{"compound": "Nb2FePd9", "space_group": "P4/mmm", "method": "r2SCAN", "average Bader volume per Nb atom [Å^3]": 12.7, "average Bader volume per Fe atom [Å^3]": 11.5, "average Bader volume per Pd atom [Å^3]": 16.0}
{"compound": "TlBa2(OH)7", "space_group": "C2/c", "system": "hole carriers", "method": "r²SCAN + spin-orbit coupling", "remark": "The holes are so heavy that they may hop rather than move in bands, which the calculation assumes", "Seebeck coefficient at room temperature and a carrier concentration of 1e+21 cm⁻³ [μV/K]": 130}
{"compound": "C6H8BKN4", "space_group": "Cmc21", "system": "holes", "method": "r²SCAN + spin-orbit coupling", "remark": "The holes are so heavy that they may hop rather than move in bands, which the calculation assumes", "maximum PF/τ at room temperature [×10¹⁰ W/(m K² s)]": 6.2, "maximum PF/τ at 600 K [×10¹⁰ W/(m K² s)]": 6.9, "maximum PF/τ at 900 K [×10¹⁰ W/(m K² s)]": 6.9}
{"compound": "AgTaTeO6", "space_group": "P-31c", "method": "r2SCAN", "polaronic electron mass [m₀]": 1.2}
{"compound": "Zr4Co", "space_group": "I4/m", "method": "r2SCAN", "magnetic Curie temperature [K]": 234, "magnon stiffness [meV Å²]": 304, "exchange constant A [pJ/m]": 1.7}
{"compound": "Na2AgPdO4", "space_group": "P2/m", "method": "r²SCAN shifted to the HSE06 gap", "direct absorption coefficient at 589 nm [per μm]": 37, "ideal solar cell efficiency for a 0.5 μm thick absorber with direct absorption only [%]": 22.2}
{"compound": "Sr2MgH6", "space_group": "P-3m1", "system": "interstitial Mg", "method": "r²SCAN with HSE06 band edges", "remark": "further charges may be stable", "(2+/+) defect level above the top of the valence band [eV]": 3.62, "(2+/+) defect level below the bottom of the conduction band [eV]": 0.10, "(+/0) defect level above the top of the valence band [eV]": 3.70, "(+/0) defect level below the bottom of the conduction band [eV]": 0.02}
{"compound": "BaCaGaF7", "space_group": "P2/c", "system": "holes", "method": "HSE06 + spin-orbit coupling", "remark": "The holes are so heavy that they may hop rather than move in bands, which the calculation assumes", "Seebeck coefficient at room temperature and a carrier concentration of 1e+18 cm⁻³ [μV/K]": 743, "Seebeck coefficient at room temperature and a carrier concentration of 1e+19 cm⁻³ [μV/K]": 545, "Seebeck coefficient at room temperature and a carrier concentration of 1e+20 cm⁻³ [μV/K]": 346, "Seebeck coefficient at room temperature and a carrier concentration of 1e+21 cm⁻³ [μV/K]": 141}
{"compound": "LaIrAs", "space_group": "I4_1md", "system": "193Ir nuclear gamma resonance (NGR) spectrum", "method": "r2SCAN", "Ir quadrupole splitting [mm/s]": 5.99, "EFG tensor eigenvalue V_zz for Ir [×10²¹ V/m²]": 38.5, "electric field gradient asymmetry η at the iridium nucleus": 0.24}
{"compound": "SrPt4As6", "space_group": "C2/c", "method": "HSE06 + spin-orbit coupling", "Seebeck coeff. (intrinsic, 2nd most conductive direction, 900 K) [μV/K]": 29}
{"compound": "Ni5Ir4Ga4", "space_group": "I4/m", "system": "193Ir nuclear gamma resonance (NGR) spectrum", "method": "r2SCAN", "Ir quadrupole splitting [mm/s]": 0.76, "EFG tensor eigenvalue V_zz for Ir [×10²¹ V/m²]": 4.81, "electric field gradient asymmetry η at the iridium nucleus": 0.39}
{"compound": "HgCdO2", "space_group": "C2/m", "system": "O-site Cl, in equilibrium with the phases into which the crystal would decompose", "method": "r²SCAN with HSE06 band edges", "remark": "further charges may be stable; The perfect crystal gains by a distortion that a defect or a carrier set off in another calculation, so it is probably unstable at 0 K, and these numbers are for the undistorted form", "E_form (E_F at midgap) [eV]": 1.02}
{"compound": "HfRhAu2", "space_group": "Cmcm", "system": "197Au nuclear gamma resonance (NGR) spectrum", "method": "r2SCAN", "Au quadrupole splitting [mm/s]": 1.56, "EFG tensor eigenvalue V_zz for Au [×10²¹ V/m²]": 14.7, "electric field gradient asymmetry η at the gold nucleus": 0.15}
{"compound": "Co3B on 4H-SiC(000-1)", "method": "r2SCAN", "γ_int [J/m²]": 1.69}
{"compound": "barium hexatitanate", "space_group": "P-1", "system": "conduction electrons", "method": "r²SCAN + spin-orbit coupling", "remark": "The electrons are so heavy that they may hop rather than move in bands, which the calculation assumes", "maximum PF/τ at 600 K [×10¹⁰ W/(m K² s)]": 11, "maximum PF/τ at 900 K [×10¹⁰ W/(m K² s)]": 11}
{"compound": "Tl2Hg2NiCl8", "space_group": "C2/m", "method": "r²SCAN+U+rVV10", "electron effective mass m_e* at 4° from c [m₀]": 7.9}
{"compound": "Ba6Ir2Au", "space_group": "P-31m", "method": "r2SCAN", "EFG tensor eigenvalue V_zz for Ir [×10²¹ V/m²]": -4.42, "electric field gradient asymmetry η at the iridium nucleus": 0.00}
{"compound": "Sc4FeCu3", "space_group": "P4/mmm", "method": "r2SCAN", "average spin moment m_s per Fe site including the moments it induces [Bohr magnetons]": 1.16}
{"compound": "Hf5FeRh4", "space_group": "P4/mmm", "method": "r²SCAN + spin-orbit coupling", "MAE/V [MJ/m³]": 0.16, "magneto-crystalline anisotropy energy E_MCA [meV per magnetic atom]": 0.17}
{"compound": "KAuPSeS2", "space_group": "C2/m", "system": "197Au nuclear gamma resonance (NGR) spectrum", "method": "r²SCAN+rVV10", "Au quadrupole splitting [mm/s]": -5.36, "EFG tensor eigenvalue V_zz for Au [×10²¹ V/m²]": -50.4, "electric field gradient asymmetry η at the gold nucleus": 0.12}
{"compound": "C2/m NbAs2(20-1) on Pna21 BiInO3(100)", "method": "r²SCAN+rVV10 with HSE06 band edges", "remark": "this method failed a lab check: a barrier's change between two metals on one substrate", "E_c − E_F at the interface [eV]": 1.53}
{"compound": "hexagonal close-packed osmium", "system": "189Os nuclear gamma resonance (NGR) spectrum", "method": "r2SCAN", "Os quadrupole interaction eQV_zz [mm/s]": -4.43, "EFG tensor eigenvalue V_zz for Os [×10²¹ V/m²]": -6.21, "electric field gradient asymmetry η at the osmium nucleus": 0.00}
{"compound": "Ir2HfGa", "space_group": "I4/mmm", "system": "193Ir nuclear gamma resonance (NGR) spectrum", "method": "r2SCAN", "Ir quadrupole splitting [mm/s]": 2.08, "EFG tensor eigenvalue V_zz for Ir [×10²¹ V/m²]": 13.5, "electric field gradient asymmetry η at the iridium nucleus": 0.00}
{"compound": "monoclinic zirconium dioxide", "space_group": "P2_1/c", "system": "Sr–N defect pair (Sr_{Zr}–N_{O})", "method": "r2SCAN", "E_rel (lowest found at r = 4.63 Å, q = -3, zero at the nearest pair) [eV]": -0.34, "E_rel (lowest found at r = 4.94 Å, q = -3, zero at the nearest pair) [eV]": -0.42}